Task: estimate the PBEsol result for Co in fcc Ir (at the Σ3 (111)[1-10] coherent twin STGB) (solute coverage of 1.3 nm⁻²) (remark: the same calculation in r2SCAN missed its lab check).
Answer: solute segregation energy from its most stable site in bulk Ir to the most favourable segregation site (negative for exothermic segregation) -0.14 eV

Q: What does r²SCAN give for Sn diffusion along the coincidence interface of Ir(111) with Ti-terminated TiN(111) (matched at 16:13 surface cells, rotated by 13.9°, TiN strained by 0.8% and 0.8%) (remark: this method missed its lab check; an idealized interface; metastable, as the host can rebuild around the defect)?
A: The segregation energy relative to the most stable site in bulk Ir (negative = favourable) is -0.38 eV.

Task: estimate the r2SCAN+rVV10 result for Cl diffusion along the coincidence interface of Ir(111) with two sheets of graphene (coincidence lattice of 13:16 surface meshes, azimuthal rotation 13.9°, graphene strained by -0.5% and -0.5%) (remark: the same calculation in r2SCAN missed its lab check; an idealized interface).
Answer: segregation energy relative to the most stable site in bulk Ir (negative = favourable) -4.49 eV

Task: estimate the r²SCAN result for H diffusion along the coincidence interface of Ir(111) with O-terminated α-quartz SiO$_{2}$(0001) (13:4 surface unit cells, twist angle 13.9°, in-plane strain in SiO$_{2}$ of -0.4% and -0.4%) (remark: this method missed its lab check; an idealized interface).
Answer: segregation energy relative to the most stable site in bulk Ir (negative = favourable) -2.37 eV